Simulation summary

r2SCAN meta-GGA gives Pd in an interstitial position in hawleyite (CdS) a d_NN(Pd–S) at q = +2 of 2.37 Å, a d_NN(Pd–S) at q = +1 of 2.38 Å and a d_NN(Pd–S) at q = 0 of 2.49 Å.